Simulation summary

According to r²SCAN-D4//rev-vdW-DF2, solid Ru(C9H11O)(C5H5) (C9H11O has SMILES CCCC([O-])=C1C=CC=C1) (molecular crystal, space group P212121, 4 formula units per primitive cell, hypothetical packing copied from the Fe analogue) (remark: the same calculation in rev-vdW-DF2 missed its lab check on differences between like compounds) has an electronic sublimation energy (no vibrational corrections) of 105.7 kJ mol⁻¹, an approximate solid-to-gas enthalpy change at 298 K (static energy change − 2RT) of 100.8 kJ mol⁻¹ and a static sublimation energy (D4 dispersion term only) of 63.3 kJ mol⁻¹.

According to r²SCAN-D4//rev-vdW-DF2, the sublimation Ga2(C4H7O2)2(Et)4(s) → Ga2(C4H7O2)2(Et)4(g) (C4H7O2 has SMILES CC(=O)C(C)[O-]) (molecular crystal, space group P-1, 2 formula units per primitive cell, hypothetical packing copied from the Al analogue, an ordered model of a disordered crystal) (remark: the same calculation in rev-vdW-DF2 missed its lab check on differences between like compounds) has an electronic sublimation energy (no vibrational corrections) of 124.8 kJ mol⁻¹, an approximate solid-to-gas enthalpy change at 298 K (static energy change − 2RT) of 119.8 kJ mol⁻¹ and a static sublimation energy (D4 dispersion term only) of 76.9 kJ mol⁻¹.

At the r²SCAN+rVV10//rev-vdW-DF2 level, the sublimation Hf2(C5H12N3)6Cl2(s) → Hf2(C5H12N3)6Cl2(g) (C5H12N3 has SMILES CN(C)C(=[N-])N(C)C) (molecular crystal, space group P-1, 1 formula unit per primitive cell) (remark: the same calculation in rev-vdW-DF2 missed its lab check on differences between like compounds) shows an electronic sublimation energy (no vibrational corrections) of 262.5 kJ mol⁻¹ and an approximate solid-to-gas enthalpy change at 298 K (static energy change − 2RT) of 257.6 kJ mol⁻¹.

At the r²SCAN+rVV10//rev-vdW-DF2 level, solid Al(C4H10O)Cl3 (C4H10O has SMILES CCOCC) (molecular crystal, space group P21/c, 4 formula units per primitive cell) (remark: the same calculation in rev-vdW-DF2 missed its lab check on differences between like compounds) shows an electronic sublimation energy (no vibrational corrections) of 99.4 kJ mol⁻¹ and an enthalpy of sublimation at 298 K of 95.3 kJ mol⁻¹.

According to rev-vdW-DF2, solid Ti(C8H14NO2)2(OiPr)2 (C8H14NO2 has SMILES CCN(CC)C(=O)C=C(C)[O-]) (molecular crystal, space group P21/c, 4 formula units per primitive cell, hypothetical packing copied from the Zr analogue) (remark: this method missed its lab check on differences between like compounds; this functional's sublimation energies depend on the pseudopotentials) has an electronic sublimation energy (no vibrational corrections) of 172.4 kJ mol⁻¹, an approximate solid-to-gas enthalpy change at 298 K (static energy change − 2RT) of 167.4 kJ mol⁻¹, a cohesive energy of the crystal relative to unrelaxed molecules of 192.0 kJ mol⁻¹ and a molecular relaxation energy (gas-phase minimum minus isolated molecule at its crystal geometry) of -19.6 kJ mol⁻¹.

According to r²SCAN-D4//rev-vdW-DF2, solid In2(C10H22N2O2)(Me)4 (C10H22N2O2 has SMILES CC(C)(C)N([O-])CCN([O-])C(C)(C)C) (molecular crystal, space group C2/c, 2 formula units per primitive cell, hypothetical packing copied from the Ga analogue) (remark: the same calculation in rev-vdW-DF2 missed its lab check on differences between like compounds; the real compound may be bridged, and far less volatile) has an electronic sublimation energy (no vibrational corrections) of 109.1 kJ mol⁻¹, an approximate solid-to-gas enthalpy change at 298 K (static energy change − 2RT) of 104.1 kJ mol⁻¹ and a static sublimation energy (D4 dispersion term only) of 71.3 kJ mol⁻¹.

At the PBE0-D4//rev-vdW-DF2 level, solid Ta(C2H6Te)Cl5 (C2H6Te has SMILES C[Te]C) (molecular crystal, space group Cmc21, 2 formula units per primitive cell) (remark: the same calculation in rev-vdW-DF2 missed its lab check on differences between like compounds) shows an electronic sublimation energy (no vibrational corrections) of 99.5 kJ mol⁻¹, an enthalpy of sublimation at 298 K of 94.5 kJ mol⁻¹ and a static sublimation energy (D4 dispersion term only) of 101.2 kJ mol⁻¹.

According to rev-vdW-DF2, the sublimation Zn4(dmae)4(Me)4(s) → Zn4(dmae)4(Me)4(g) (molecular crystal, space group P42/n, 2 formula units per primitive cell) (remark: this method missed its lab check on differences between like compounds; this functional's sublimation energies depend on the pseudopotentials) has an electronic sublimation energy (no vibrational corrections) of 155.3 kJ mol⁻¹, an enthalpy of sublimation at 298 K of 152.5 kJ mol⁻¹, a cohesive energy of the crystal relative to unrelaxed molecules of 162.7 kJ mol⁻¹ and a molecular relaxation energy (gas-phase minimum minus isolated molecule at its crystal geometry) of -7.4 kJ mol⁻¹.

According to PBE0-D4//rev-vdW-DF2, solid In(C11H24N3)3 (C11H24N3 has SMILES CCN(CC)C(=NC(C)C)[N-]C(C)C) (molecular crystal, space group C2/c, 2 formula units per primitive cell) (remark: the same calculation in rev-vdW-DF2 missed its lab check on differences between like compounds) has an electronic sublimation energy (no vibrational corrections) of 131.3 kJ mol⁻¹, an approximate solid-to-gas enthalpy change at 298 K (static energy change − 2RT) of 126.3 kJ mol⁻¹ and a static sublimation energy (D4 dispersion term only) of 165.0 kJ mol⁻¹.

According to rev-vdW-DF2, solid Ga(C9H22N3Si)(Me)2 (C9H22N3Si has SMILES [CH2-][Si](C)(C)C1N(C)CN(C)CN1C) (molecular crystal, space group P21/c, 4 formula units per primitive cell) (remark: this method missed its lab check on differences between like compounds; this functional's sublimation energies depend on the pseudopotentials) has an electronic sublimation energy (no vibrational corrections) of 111.4 kJ mol⁻¹, an approximate solid-to-gas enthalpy change at 298 K (static energy change − 2RT) of 106.5 kJ mol⁻¹, a cohesive energy of the crystal relative to unrelaxed molecules of 113.3 kJ mol⁻¹ and a molecular relaxation energy (gas-phase minimum minus isolated molecule at its crystal geometry) of -1.8 kJ mol⁻¹.

According to r²SCAN+rVV10//rev-vdW-DF2, the sublimation 1/2 Al2(NEt2)2(tBu)2Cl2(s) → AlC8ClH19N(g) (molecular crystal, space group P-1, 1 formula unit per primitive cell, hypothetical packing copied from the Ga analogue) (remark: the same calculation in rev-vdW-DF2 missed its lab check on differences between like compounds) has an electronic sublimation energy (no vibrational corrections) of 201.3 kJ mol⁻¹ and an enthalpy of sublimation at 298 K of 195.4 kJ mol⁻¹.

According to rev-vdW-DF2, the sublimation 1/2 Al2(C7H8NO)2(Me)4(s) → AlC9H14NO(g) (C7H8NO has SMILES CC([O-])c1ccccn1) (molecular crystal, space group P2/c, 2 formula units per primitive cell, hypothetical packing copied from the Ga analogue) (remark: this method missed its lab check on differences between like compounds; this functional's sublimation energies depend on the pseudopotentials) has an electronic sublimation energy (no vibrational corrections) of 146.5 kJ mol⁻¹ and an approximate solid-to-gas enthalpy change at 298 K (static energy change − 2RT) of 141.5 kJ mol⁻¹.

According to PBE0-D4//rev-vdW-DF2, solid Ga(hmds)(C7H13N)H2 (C7H13N has SMILES C1CN2CCC1CC2) (molecular crystal, space group P21/c, 4 formula units per primitive cell) (remark: the same calculation in rev-vdW-DF2 missed its lab check on differences between like compounds) has an electronic sublimation energy (no vibrational corrections) of 115.2 kJ mol⁻¹, an approximate solid-to-gas enthalpy change at 298 K (static energy change − 2RT) of 110.3 kJ mol⁻¹ and a static sublimation energy (D4 dispersion term only) of 122.7 kJ mol⁻¹.

At the r²SCAN+rVV10//rev-vdW-DF2 level, solid Ti(C16H22N2Si)(NMe2)2 (C16H22N2Si has SMILES Cc1c(C)c(C)[c-]([Si](C)(C)[N-]c2ccccn2)c1C) (molecular crystal, space group P21/c, 4 formula units per primitive cell) (remark: the same calculation in rev-vdW-DF2 missed its lab check on differences between like compounds) shows an electronic sublimation energy (no vibrational corrections) of 147.3 kJ mol⁻¹ and an approximate solid-to-gas enthalpy change at 298 K (static energy change − 2RT) of 142.4 kJ mol⁻¹.

At the r²SCAN+rVV10//rev-vdW-DF2 level, solid Mo(C4H7)(C5H5)(CO)2 (C4H7 has SMILES C=C([CH2-])C) (molecular crystal, space group P21/c, 4 formula units per primitive cell, hypothetical packing copied from the Cr analogue) (remark: the same calculation in rev-vdW-DF2 missed its lab check on differences between like compounds) shows an electronic sublimation energy (no vibrational corrections) of 107.2 kJ mol⁻¹ and an approximate solid-to-gas enthalpy change at 298 K (static energy change − 2RT) of 102.2 kJ mol⁻¹.

At the r²SCAN-D4//rev-vdW-DF2 level, solid Ga(MeCN)Cl3 (molecular crystal, space group P21/c) (remark: the same calculation in rev-vdW-DF2 missed its lab check on differences between like compounds) shows an electronic sublimation energy (no vibrational corrections) of 113.3 kJ mol⁻¹, an enthalpy of sublimation at 298 K of 108.6 kJ mol⁻¹ and a static sublimation energy (D4 dispersion term only) of 36.2 kJ mol⁻¹.